Computed values

According to rev-vdW-DF2//r2SCAN+rVV10, the reaction H(g) + H* → H2(g) (abstraction by a radical) at a surface Si atom on H/Si(001)-(2×1) (2.36 nm² supercell) (remark: not checked against measurements) has an E(separated products) − E(separated reactants) of -1.28 eV, an energy of the adsorbed products relative to the separated reactants, before desorption of -1.32 eV and a desorption energy of the gas-phase product of 0.04 eV.